First-principles data

With r²SCAN, we obtain for rock-salt InP [Fm$\bar{3}$m] an elastic constant C44 of 34.55 GPa, a Poisson's ratio (Hill average) of 0.286, a longitudinal speed of sound in a polycrystal of 4.935 km/s, a transverse speed of sound in a polycrystal of 2.704 km/s and an elastic Debye temperature of 326.7 K. Experimentally, InP (F-43m) has a longitudinal speed of sound of 4.99 km/s and a transverse speed of sound of 3.08 km/s. Experimentally, InP (zincblende, F-43m) has a Poisson's ratio of 0.37 (single crystal, 300 K, stress and strain within (111) plane, derived from measured elastic constants, ultrasound velocity) and a Debye temperature of 420 K (273 K, calorimetric).
With MACE-MPA-0 (machine-learned potential), we obtain for Ba2RuNbO6 [P4/mmm] an elastic constant C44 of 76.66 GPa, a Poisson's ratio (Hill average) of 0.302, a longitudinal speed of sound in a polycrystal of 6.112 km/s, a transverse speed of sound in a polycrystal of 3.254 km/s and an elastic Debye temperature of 448.6 K.
Calculations on tetragonal Fe$_2$NiPt$_2$ [I4mm] with PET-OMat-S (machine-learned potential) yield an elastic constant C44 of 96.13 GPa.
Calculations on trigonal CdHg$_5$Te$_6$ [P31m] with PBEsol yield an elastic constant C44 of 11.38 GPa, a Poisson's ratio (Hill average) of 0.353, a longitudinal speed of sound in a polycrystal of 2.809 km/s, a transverse speed of sound in a polycrystal of 1.339 km/s and an elastic Debye temperature of 137.6 K.
With PBEsol, we obtain for trigonal HgSe$_2$Zn [P3m1] an elastic constant C44 of 16.70 GPa, a Poisson's ratio (Hill average) of 0.350, a longitudinal speed of sound in a polycrystal of 3.421 km/s, a transverse speed of sound in a polycrystal of 1.643 km/s and an elastic Debye temperature of 186.9 K.
With PET-OMat-S (machine-learned potential), we obtain for rhombohedral Ge$_5$Si$_3$Sn$_2$ [R3m] an elastic constant C44 of 32.88 GPa.
With SevenNet-l3i5 (machine-learned potential), we obtain for tetragonal N$_4$NbTi$_3$ [P4/mmm] an elastic constant C44 of 92.40 GPa, a Poisson's ratio (Hill average) of 0.324, a longitudinal speed of sound in a polycrystal of 8.632 km/s, a transverse speed of sound in a polycrystal of 4.402 km/s and an elastic Debye temperature of 682.0 K.
With Stillinger-Weber (force field), we obtain for trigonal Hg$_3$S$_2$Se [P3m1] an elastic constant C44 of 20.00 GPa, a Poisson's ratio (Hill average) of 0.341, a longitudinal speed of sound in a polycrystal of 3.410 km/s, a transverse speed of sound in a polycrystal of 1.676 km/s and an elastic Debye temperature of 189.0 K.
With PET-OMAD-S (machine-learned potential), we obtain for tetragonal Br$_3$Mg$_2$PPb [P4/mmm] an elastic constant C44 of 15.72 GPa.
Calculations on tetragonal AlC$_2$LuMg [P$\bar{4}$m2] with PET-OMAD-S (machine-learned potential) yield an elastic constant C44 of 70.49 GPa, a Poisson's ratio (Hill average) of 0.199, a longitudinal speed of sound in a polycrystal of 6.414 km/s, a transverse speed of sound in a polycrystal of 3.932 km/s and an elastic Debye temperature of 526.7 K.
Calculations on cubic MoOsTa$_2$ [Fm$\bar{3}$m] with PBE yield an elastic constant C44 of 113.5 GPa, a Poisson's ratio (Hill average) of 0.284, a longitudinal speed of sound in a polycrystal of 5.213 km/s, a transverse speed of sound in a polycrystal of 2.865 km/s and an elastic Debye temperature of 374.1 K.
Calculations on rhombohedral N$_3$NbTa$_2$ [R32] with SevenNet-l3i5 (machine-learned potential) yield an elastic constant C44 of 184.8 GPa, a Poisson's ratio (Hill average) of 0.258, a longitudinal speed of sound in a polycrystal of 6.885 km/s, a transverse speed of sound in a polycrystal of 3.931 km/s and an elastic Debye temperature of 584.8 K.
With SevenNet-l3i5 (machine-learned potential), we obtain for HfGeZr2S8 [P-42m] an elastic constant C44 of 16.07 GPa.
Calculations on tetragonal Cd$_2$CeIn$_3$Rh [P$\bar{4}$m2] with PET-OMat-S (machine-learned potential) yield an elastic constant C44 of 40.48 GPa.
With r²SCAN, we obtain for rock-salt HfN [Fm$\bar{3}$m] an elastic constant C44 of 130.6 GPa, a Poisson's ratio (Hill average) of 0.255, a longitudinal speed of sound in a polycrystal of 6.111 km/s, a transverse speed of sound in a polycrystal of 3.504 km/s and an elastic Debye temperature of 513.7 K. Experiment gives it a C44 of 150 GPa (rock salt), a Poisson's ratio of 0.25 (cubic) and a Debye temperature of 291 K (NaCl type, 298 K, diffraction, X-ray Debye-Waller factors).
With PET-MAD-S 1.6 (machine-learned potential), we obtain for GePb2C2Sn [P3m1] an elastic constant C44 of 3.72 GPa.
Calculations on rhombohedral GeS$_4$Sb$_2$ [R$\bar{3}$m] with SevenNet-l3i5 (machine-learned potential) yield an elastic constant C44 of 3.98 GPa and a Poisson's ratio (Hill average) of 0.326.
Calculations on tetragonal Co$_6$MnPt [P4/mmm] with PET-OMat-S (machine-learned potential) yield an elastic constant C44 of 119.9 GPa.
With PET-OMat-S (machine-learned potential), we obtain for rhombohedral Ni$_3$RuSi$_4$ [R3] an elastic constant C44 of 79.27 GPa.
Calculations on trigonal C$_5$MoSi$_4$ [P3m1] with PET-OMAD-S (machine-learned potential) yield an elastic constant C44 of 82.90 GPa.
With MACE-MPA-0 (machine-learned potential), we obtain for hexagonal Li$_9$Si$_4$ [P6$_3$/mmc] an elastic constant C44 of 20.29 GPa.
With PBEsol, we obtain for tetragonal SSeSn$_2$ [P4/mmm] (on the lattice of Pb2SSe) an elastic constant C44 of 17.25 GPa.
Calculations on trigonal BeCdSe$_3$Zn [P3m1] with MACE-MPA-0 (machine-learned potential) yield an elastic constant C44 of 18.18 GPa, a Poisson's ratio (Hill average) of 0.324, a longitudinal speed of sound in a polycrystal of 4.137 km/s, a transverse speed of sound in a polycrystal of 2.110 km/s and an elastic Debye temperature of 245.6 K.
With SevenNet-l3i5 (machine-learned potential), we obtain for rhombohedral AlInO$_3$ [R$\bar{3}$c] an elastic constant C44 of 86.59 GPa, a Poisson's ratio (Hill average) of 0.341, a longitudinal speed of sound in a polycrystal of 6.406 km/s, a transverse speed of sound in a polycrystal of 3.148 km/s and an elastic Debye temperature of 484.2 K.